Simulation summary

| crystal | space group | system | functional | remark | result |
|---|---|---|---|---|---|
| the reaction cyclo[CH(SiI)CHCHCHCH]* → (Cp)* + SiI* on Si-terminated IrSi(011) (axes b < a < c) | - | - | optB88-vdW//rev-vdW-DF2 | not checked against measurements; an adsorbate has partly split | reaction energy for separately adsorbed reactants and products 0.28 eV |
| gaseous GaF2Br | - | name: bromodifluorogallium | binary-encounter-Bethe (BEB) theory on Hartree-Fock orbitals with an ωB97M-V threshold | not checked against measurements | electron-impact ionisation rate coefficient for Maxwellian electrons at kT = 2 eV 8.2e-17 m³/s; electron-impact ionisation rate coefficient for Maxwellian electrons at kT = 3 eV 8.9e-16 m³/s; electron-impact ionisation rate coefficient for Maxwellian electrons at kT = 5 eV 7.2e-15 m³/s; electron-impact ionisation rate coefficient for Maxwellian electrons at kT = 10 eV 4.4e-14 m³/s |
| bare Cu(111) | - | surface Cu atom (bonded to H and 9 Cu; level with the adsorbate-free surface's top heavy atom; one of 3 alike) beside reacted SiH3(NiPr2) (split into C6H16NSi (on Cu) and H (on Cu)), coverage 1.14 per nm² | r2SCAN ΔSCF on r2SCAN+rVV10 geometries | its lab check passed, but had no case like this; other products may be lower | Cu 2p3/2 core-level binding energy relative to EF (calibrated against one experimental peak) 932.69 eV; Cu 2p3/2 core-level shift with respect to the substrate line -0.11 eV; Cu 2p3/2 BE shift from the substrate line (initial-state part only) -0.19 eV; final-state component of the Cu 2p3/2 CLS (referenced to the substrate line) 0.08 eV |
| the reaction CH3F* → CH3* + F* on Si-terminated NbSi2(10-12) | - | - | RPBE//rev-vdW-DF2 | a structure isn't fully relaxed | apparent activation energy relative to the gas-phase reactant 0.95 eV |
| three-layer MoSe2/WSe2/MoSe2 van der Waals heterostructure with the bottom-to-top stacking sequence AbA BaB AbA | - | stacking sequence read from the bottom up, capital letters denote anions, lattice-matched by strain | HSE06 on r2SCAN+rVV10 geometries | not checked against measurements | layer-projected weight of the conduction band minimum (CBM) on layer 2 from the bottom 0.00 %; layer-projected weight of the conduction band minimum (CBM) on layer 3 from the bottom 50 % |
| oxygen vacancy in amorphous InGaZnO4 (cooling rate 270 K/ps) | - | sample #6 (168 atoms), Fermi level at the CBM, relative to ½O2 | HISS | a learned potential made the glass; not checked against measurements; the highest saddle's energy is only estimated | E_form,min + E_mig (long-range), charge +2 4.14 eV |
| Mo cluster with 3 atoms on a free-standing MoS2 single layer containing V_S at one in 16 top S sites | - | lowest-lying isomer found, unreacted with the support | r2SCAN+rVV10 | this method missed its lab check; each separated part has a vacancy of its own; rests on an intact structure that is metastable against reacting with the surface; the flat form isn't level | Eb/n relative to isolated adatoms (positive = attractive) -0.20 eV; E_(N−1) + E1 − EN (adsorbed clusters and isolated adatom) -0.50 eV |
| iridium (Ir) | Fm-3m | free-standing 0.39 nm thick (100) film, 2 monolayers | RPBE on rescaled r2SCAN geometries | the relaxation wasn't fully converged; functionals differ widely on its moments | largest local magnetic moment on any atom 0.29 μB; sum of local magnetic moments per 2-atom cell 0.58 μB |
| SiH2Cl2 on the (110) surface of molybdenum | - | - | rev-vdW-DF2 | this method missed its lab check on binding energies; some starts fell apart, so it may be short-lived | harmonic Gibbs free energy of adsorption at 10 Pa and 200 °C -1.36 eV; harmonic Gibbs free energy of adsorption at 10 Pa and 300 °C -1.11 eV; harmonic Gibbs free energy of adsorption at 10 Pa and 400 °C -0.86 eV |
| ZrO2 in the polar orthorhombic Pca2₁ phase with Y on 12.5% of the cation sublattice, layered by filling adjacent cation planes ⊥ b in turn, and charge-compensating vacancies on 3.12% of O sites | - | fully relaxed Zr28Y4O62 supercell | r2SCAN | the polar phase is strongly distorted | lattice parameter a 5.268 Å; cell length b 5.134 Å; cell parameter c 5.137 Å |
| the aqueous cleavage of the Ge-H bond of GeH(GeH3)(OH)-H (a cluster model of germanium) by OH⁻ | - | 3 further explicit waters, etchant at 1 mol/L, associative path | ωB97M-V/SMD//B3LYP-D4 | this method missed its lab check; ωB97M-V's barriers for Ge and SiGe are far above those from measured etch rates | activation free energy at 25 °C (largest rise from the reactants or any earlier minimum) 105.7 kJ mol⁻¹; log10 of the Eyring rate constant per bond (s⁻¹) at 25 °C and 1 M etchant -5.7; base-10 logarithm of the second-order rate constant per bond in L/(mol·s) from the Eyring equation at 25 °C and infinite dilution -5.7 |
| amorphous SiO2 containing one OH for every six silicon atoms (simulated as Si36O75H6) | - | one NH3 molecule, guest in the most stable position of one cell, its centre 2.25 Å from the nearest atom of the empty glass, nearest guest–host pair N–H at 1.60 Å | rev-vdW-DF2 on r2SCAN+rVV10 geometries | not checked against measurements; the glass is a bond-switching model | binding energy of the dissolved species in the host (free gas as zero, negative if bound) -0.83 eV |
| (001) face of silicon (2×1 structure, rest of the surface covered with H) | - | band of the Si-H stretch of SiH bonded to Cl and two Si (one mode per cell) at the reacting site before the step Cl* + H* → HCl(g) (with both atoms from the first of two neighbouring top atoms that aren't dimerised (SiH-Cl and SiH-H); each site atom also has an outer H), supercell cross-section 2.4 nm² | rev-vdW-DF2 | - | ω_harm 2087 1/cm |
| amorphous 5:1:6 indium-gallium-zinc oxide | - | In atom (bonded to 6 O; to 5 O without the defect; 3.76 Å from the defect) at an O vacancy (charge 0; the missing O was bonded to 1 In, 1 Ga and 1 Zn; nearest metals Ga at 1.5 Å, Zn at 1.7 Å, In at 2.4 Å, Zn at 3.2 Å and In at 3.7 Å) | HSE06 on r2SCAN geometries | such values missed their lab check, which had only other elements; a learned potential made the glass | C_Q(¹¹⁵In) 322 MHz |
| CH3F adsorbed on Al-terminated Al3Ta(110) | - | - | detailed balance with unit sticking on optB88-vdW//rev-vdW-DF2 | the same calculation in rev-vdW-DF2 missed its lab check on binding energies | log10 of the rate constant for desorption in s⁻¹ at 200 °C 11.8; log10 of the rate constant for desorption in s⁻¹ at 300 °C 12.2; log10 of the rate constant for desorption in s⁻¹ at 400 °C 12.4 |
| ReBe2 | P63/mmc | cell and coordinates from the r²SCAN meta-GGA | PBEsol | - | average Fermi velocity 6.15 ×10⁵ m/s |